{"formula": "Al1 Ge1 O3", "sg": "No. 162", "xc": "Meep, on r2SCAN with the gap of HSE06", "efficiency of one zone of a flat lens at a wavelength of 633 nm [%]": 16.4}
{"formula": "Ho4 S3", "sg": "No. 166", "xc": "DFT-r2SCAN", "remark": "4f moments left out", "net spin moment [μB/atom]": 0.00}